amorphous In-Zn oxide (In:Zn = 1:1), H atom (neighbours Zn at 1.71 Å (which has 3 O), Zn at 1.74 Å (4 O), In at 2.35 Å (3 O); nearest O at 2.82 and 2.83 Å) at an O vacancy holding one H (charge -1; as H on metal; the missing O was bonded to 1 In and 3 Zn; nearest metals Zn at 1.8 Å, Zn at 2.1 Å, In at 2.2 Å, Zn at 2.4 Å and Zn at 3.3 Å) by HSE06 on r²SCAN geometries (remark: such values missed their lab check, which had only other elements; a learned potential made the glass; it may ionize in a larger cell; metals trap two of the electrons, and in HSE06 such forms are almost never as stable as charge +1) -> nuclear quadrupole coupling constant C_Q of ²H 0.046 MHz, asymmetry ηQ of the quadrupole coupling tensor 0.77
adsorbed C₂H₆ on an isolated S-deficient MoS₂ monolayer, one out of every 16 upper-face S atoms being absent, 0.72 intact molecules per nm² by rev-vdW-DF2//r²SCAN+rVV10 (remark: not checked against measurements) -> adsorbate binding energy Eb (more negative = stronger binding) -0.24 eV
reaction of [Cr(H₂O)₆]³⁺ with C₂H₂N₃⁻ in water to give [Cr(C₂H₃N₃)(OH)(H₂O)₄]²⁺ and H₂O, ligand, in any protonation state: 1,2,4-triazole by ωB97M-V/SMD//B3LYP-D4 with 12 explicit outer waters (remark: this method missed its lab check; the method's mean absolute error on like measurements is 1.8 log units) -> log10 K_assoc at T = 25 °C 8.2, standard Gibbs free energy of reaction at 25 °C -46.7 kJ/mol
a 5-atom Cu cluster on bare NiAl(110), lowest heaped or upright form by r²SCAN+rVV10 -> min. d(Cu–Cu), intracluster 2.32 angstrom, shortest distance to a surface Al atom 2.34 angstrom, net Bader charge of the cluster -1.37 e, Hirshfeld-partitioned net spin moment on the supported cluster 0.0 μB, adhesion energy relative to the free cluster frozen in its supported geometry (positive = bound) 8.88 eV
(2×2)-O/Ru(0001) (0.25 ML, hcp hollow), C atom (in C2H6N; bonded to 3 H and N; C-N 1.46 Å) of the adsorbed product of the step SiMe3(NMe2) → SiMe3* + NMe2*, areal coverage of 0.99 per square nanometer by r²SCAN ΔSCF on r²SCAN+rVV10 geometries (remark: not checked against measurements; the product may have lower forms) -> C 1s binding energy plus the adsorbate-free surface's work function, minus the 1s binding energy of C bonded to 3 H and one N in gas-phase Me3SiNMe2 -0.63 eV, initial-state shift ΔE_init(C 1s) relative to C bonded to 3 H and N in a free SiMe3(NMe2) molecule, corrected by adding the work function of the slab without adsorbate 2.16 eV, core-hole screening contribution to the C 1s BE shift with respect to C bonded to 3 H and one N in the free Me3SiNMe2 molecule, with the pre-adsorption work function added -2.79 eV
methylated amorphous SiO₂ with 2.8 Si-CH₃/nm² and 1.4 OH/nm² (model of SiOCH), butyl(dimethylamino)dimethylsilane adsorbed, supercell area 1.45 nm², p_gas = 10 Pa by transition-state theory on r²SCAN+rVV10 (remark: not checked against measurements; one patch of a glass that a learned potential made; the slab may have a lower form) -> log10 of the equilibrium fractional coverage by the intact molecule at 250 °C, ignoring reactions -5.7
amorphous oxide with a metal composition of In:Ga:Zn = 2:1:1, O atom (bonded to 3 In and 1 Zn; 2.82 Å from the defect) at an O vacancy holding two H (charge 0; as two H on metals; the missing O was bonded to 1 In, 1 Ga and 2 Zn; nearest metals In at 1.9 Å, Ga at 2.0 Å, Zn at 2.1 Å, Zn at 2.2 Å and Zn at 3.6 Å) by HSE06 on r²SCAN geometries (remark: such values missed their lab check; a learned potential made the glass) -> ¹⁷O C_Q -2.13 MHz
zircon-type ZrSiO₄, V_Zr, q = +1, S = 1/2, approximately C1 symmetry by PBEsol on HSE06 geometries (remark: the state is in doubt) -> combined contribution of all oxygen atoms to the net spin magnetisation 1.02 electrons, combined contribution of all silicon atoms to the net spin magnetisation -0.01 electrons, combined contribution of all zirconium atoms to the net spin magnetisation -0.01 electrons
amorphous In-Ga-Zn oxide (In:Ga:Zn = 1:1:2), In atom (bonded to 6 O; 3.75 Å from the defect) at an O vacancy (charge 0; the missing O was bonded to 1 In and 3 Zn; nearest metals In at 1.6 Å, Zn at 1.8 Å, Zn at 2.3 Å, Zn at 2.4 Å and Ga at 3.6 Å) by LAK on r²SCAN geometries (remark: such values missed their lab check, which had only other elements; a learned potential made the glass; the sign means little, as η is near 1) -> ¹¹⁵In nuclear quadrupole coupling constant (C_Q) -298 MHz
a-InGaZnO₄ (low density, 4.75 g/cc), H atom (of a hydroxyl; nearest O at 0.972 and 2.32 Å; its O has Zn at 1.91 Å (which has 3 O), Ga at 1.95 Å (4 O)) at interstitial H (charge +1; as a hydroxyl; nearest metals Zn at 2.4 Å, Ga at 2.5 Å, Zn at 2.7 Å, Zn at 3.3 Å and Zn at 3.3 Å) by r2SCAN (remark: such values missed their lab check, which had only other elements; a learned potential made the glass; includes a lasting rearrangement of the glass) -> nuclear quadrupole coupling constant C_Q of ²H 0.279 MHz, asymmetry ηQ of the quadrupole coupling tensor 0.07
oxidation of the Ge–Si bond in GeH₂(SiH₃)-SiH₃ (a cluster model of SiGe) by aqueous H₂O₂ in the presence of NH₃, extra explicit H2O: 3, etchant: 1 M and preassociated, oxidation: multistep by ωB97M-V/SMD//B3LYP-D4 (remark: this method missed its lab check; the vibrations don't confirm a saddle; ωB97M-V's barriers for Ge and SiGe are far above those from measured etch rates) -> gas-phase electronic contribution to the activation free energy at 25 °C 45.7 kJ/mol, ΔΔG‡_solv (continuum model, 25 °C) -25.1 kJ/mol, ΔZPE‡ at 25 °C 6.2 kJ/mol, ΔH‡_thermal (25 °C, excl. ZPE) 1.7 kJ/mol, entropy term (-TΔS) of the free energy barrier at 25 °C 49.5 kJ/mol
LiNbO₃ (lithium niobate) (R3c), LiNbO₃-type crystal, [101̄0] compressive loading, cell otherwise free to relax by RPBE -> compressive load per unit instantaneous area at 12% axial shortening 23.5 GPa, compressive load per unit instantaneous area at 14% axial shortening 28.4 GPa, compressive load per unit instantaneous area at 16% axial shortening 33.5 GPa
Rb₄Au₇Sn₂ (R3̄m), crystal structure from r2SCAN by HSE06 + Boltzmann transport with a constant mean free path (remark: not checked against measurements) -> orbital magnetoresistance with the field perpendicular to the current (three-axis average, field × mean free path = 100 T nm) 2.1 %, orbital magnetoresistance with the field perpendicular to the current (three-axis average, field × mean free path = 1000 T nm) 44 %, orbital Δρ∥/ρ0 averaged over three axes at Bℓ = 100 T·nm 1.3 %, orbital Δρ∥/ρ0 averaged over three axes at Bℓ = 1000 T·nm 31 %
cristobalite-like GeSe2 (I-42d), B on Se's site by r²SCAN+rVV10 with HSE06 band edges -> zero-phonon line for hole capture in charge state -3 1.87 eV, structural relaxation energy after a defect of charge -3 captures a hole 0.27 eV, emission bandwidth at room temperature for hole capture by a center of charge -3 0.29 eV
Ga₂O₃ in the amorphous state, O atom (neighbours Ga at 1.84 Å (which has 4 O), Ga at 1.89 Å (5 O), Ga at 2.13 Å (5 O); 2.47 Å from the defect) at an O vacancy holding one H (charge -1; as H on metal; the missing O was bonded to 3 Ga; nearest metals Ga at 1.3 Å, Ga at 1.6 Å, Ga at 2.6 Å, Ga at 3.5 Å and Ga at 3.5 Å) by r2SCAN (remark: not checked against measurements; a learned potential made the glass; metals trap two of the electrons, and in HSE06 such forms are almost never as stable as charge +1; without the cell's charged background, about 0.2 eV higher per unit of positive charge; with the core hole its sign may differ) -> initial-state O 1s core-level binding energy shift relative to the O average in the defect-free film -0.89 eV, initial-state chemical shift of the O 1s XPS binding energy from the same atom's defect-free value -1.01 eV
monoclinic zirconium dioxide, Cᵢ, in the lowest-energy configuration along its migration path by r2SCAN (remark: not checked against measurements) -> P_min (q = -2, EF at VBM), lowest principal value of the elastic dipole tensor Pij (P > 0 for expansion) 7.3 eV, second-largest principal value of the elastic dipole tensor Pij at q = -2 with the Fermi level at the valence band edge (positive sign for expansion) 11.8 eV, largest principal value of the elastic dipole tensor in charge state -2 with the Fermi level at the VBM (positive for lattice expansion) 20.1 eV
Gd-substituted wurtzite GaN (16.7% cation-site substitution), (0001) film, +2% biaxial strain, one Ga₄₀Gd₈N₄₈ SQS by r2SCAN (remark: not checked against measurements) -> longitudinal wave velocity along the c axis at constant electric displacement 6.62 km/s
reaction Rh(acac)3(g) + 9 HCHO(g) → Rh(s) + 9/2 C2H4(g) + 15 CO(g) + 21/2 H2(g), acac: acetylacetonate by ωB97M-V with measured sublimation enthalpies (remark: this method missed its lab check) -> ΔH_298K for the reaction 7.06 eV
(111)-oriented CoSi₂ with a bare surface ending in the atomic planes Si, Co, Si, Zr atom (bonded to 4 N, and to 3 Co of the surface) of intact adsorbed Zr(NMe2)4, areal coverage of 0.91 per square nanometer by r²SCAN+rVV10 -> smallest bond length d(Zr–N) 2.09 angstrom, longest Zr–N bond 2.33 angstrom, distance from Zr to the nearest surface Co atom 3.20 angstrom, longest Zr–Co(surf) bond length 3.26 angstrom, height above the topmost non-hydrogen atom of the adsorbate-free surface 1.8 angstrom
reaction WCl₄(NH₂)(g) + e⁻ → WCl₃(NH₂)⁺(g) + Cl(g) + 2e⁻ by PBE0-D3(BJ)//ωB97X-D3(BJ) (remark: not checked against measurements) -> thermochemical threshold at 0 K 10.69 eV
clean NiSi(010) surface (indexed in Pnma with b as the shortest axis), F atom (in C4F6, which has no bond to the surface; bonded to C; F-C 1.34 Å; one of 4 alike) of reacted octafluorocyclobutane (split into C4F6 (with no bond to the surface) and 2 × F (on Si)), areal coverage of 0.89 per square nanometer by PBEsol ΔSCF on r²SCAN+rVV10 geometries (remark: its lab check passed, but had no case like this; the thin slab distorts; the surface is metastable, as it has a lower form; other products may be lower; a charge-transfer final state, so the main line may lie higher) -> F 1s BE (vs. EF, one-point calibration to experiment) 687.86 eV
substitutional N at the O site in a-InGaZnO with In:Ga:Zn = 4:1:1, where the removed O had bonds to Ga (1.98 Å), Zn (2.05 Å) and In (2.11 and 2.21 Å) by HSE06 (remark: a learned potential made the glass; not checked against measurements, and a related check on crystals missed; a single hole may be bound too weakly; one site in one model; may include the glass's own relaxation; includes a lasting rearrangement of the glass) -> U_eff -0.93 eV
the reaction MoO(CH3)Cl* → MoO(CH3)* + Cl* on Mo(110) by RPBE//rev-vdW-DF2 -> forward barrier Ea,fwd, referenced to the adsorbed reactant 0.01 eV
Er-substituted polar orthorhombic Hf₀.₅Zr₀.₅O₂ with Er on 6.25% of cation sites and 1.56% of the O sites vacant to compensate it, (001) film, 0% biaxial strain, one Hf₁₅Zr₁₅Er₂O₆₃ SQS by r2SCAN (remark: not checked against measurements; 4f levels left out) -> calculated electronic band gap (counting any defect levels) 3.86 eV
gas-phase reaction InH2Me → InH + CH4 by transition-state theory on CCSD(T)//PBE0-D3(BJ) (remark: not checked against measurements) -> log10 of the high-pressure-limit rate constant in s⁻¹ at 200 °C -11.8, log10 of the high-pressure-limit rate constant in s⁻¹ at 300 °C -7.4, log10 of the high-pressure-limit rate constant in s⁻¹ at 400 °C -4.2
CF₂ adsorbate on a bare β-Mo₂N(001) slab, 0.69 intact molecules per nm² by r²SCAN+rVV10 (remark: the surface is metastable, as it has a lower form; at best metastable, as a reacted form is lower in r2SCAN+rVV10; a bond of the surface opens) -> d_min(F_ads-Mo_surf) 2.32 angstrom, d_min(C_ads-Mo_surf) 2.11 angstrom, largest adsorption-induced change in C-F bond length 0.208 angstrom
amorphous In-Ga mixed oxide with a molar In-to-Ga ratio of 2:1, In atom (neighbours O at 2.10, 2.10, 2.12, 2.15, 2.27 and 2.56 Å; nearest metal Ga at 3.29 Å), no defects, quench #2 by r²SCAN ΔSCF (remark: not checked against measurements; a learned potential made the glass) -> core-electron binding energy shift ΔCEBE of In 3d from the In mean in the defect-free film -0.10 eV
clean Ge(100)-p(2×2) with buckled dimers, band of the Hf-Cl stretch of Cl bonded to Ge and Hf (one mode per cell) at the reacting site after the step HfCl4 → HfCl3* + Cl*, lateral cell size 1.3 nm² by r²SCAN+rVV10 (remark: the product may have lower forms) -> harmonic frequency 304 cm-1
aqueous equilibrium [TaO(OH)4(H2O)]⁻ + C2H5NO2 ⇌ [TaO(C2H4NO2)(OH)3]⁻ + 2 H2O, ligand, in any protonation state: glycinate by ωB97M-V/SMD//B3LYP-D4 with 12 explicit outer waters (remark: not checked against measurements, and ωB97M-V/SMD's mean absolute error on binding constants is 1.8 log units) -> log K at 25 °C 3.8, standard Gibbs free energy of reaction at 25 °C -21.6 kJ/mol
Ta (tantalum) (Im3̄m), free-standing 0.7 nm thick (110) film, thickness: 3 atomic layers, top-side adsorbate: ordered N at 6.5 atoms/nm², temperature: 300 K, transport direction: [11̄1̄] by r2SCAN (remark: not checked against measurements) -> ballistic conductance per unit width at E − EF = -0.2 eV 8.03 G₀/nm, ballistic conductance per unit width at E − EF = -0.1 eV 8.22 G₀/nm, ballistic conductance per unit width at E − EF = +0.1 eV 7.57 G₀/nm, ballistic conductance per unit width at E − EF = +0.2 eV 8.31 G₀/nm
Si₀.₅Ge₀.₅(100) with coadsorbed OH (on every dimer Si) and H (on every dimer Ge) in an alternating-side pattern along the row, etch step (*Ge)(*GeH)(*Si)Si(OH) + HF(g) + H2O(g) → (*Ge)(*GeH)(*Si)SiF + H2O(g) + H2O(g) (HF replacing OH, with H2O as the proton's relay), target Si bound before the step to O at 1.66 Å, another Si at 2.36 Å and two Ge neighbours at 2.40 and 2.47 Å, 1.66 Å bond severed, in-plane cell area 1.22 nm² by HSE06-D3(BJ)//r²SCAN+rVV10 (remark: its k-points omit Γ, so the gap may be too wide; one random arrangement of the alloy; the saddle covers only part of the step) -> calculated electronic gap of the thin slab model at the TS geometry, counting surface states 1.85 eV
gas-phase dissociative electron attachment e⁻ + ZrF(NMe2)2 → Zr(NMe2)2⁻ + F by B2GP-PLYP-D3(BJ)//ωB97X-D3(BJ) (remark: not checked against measurements; spin-contaminated) -> thermochemical threshold at 0 K 6.66 eV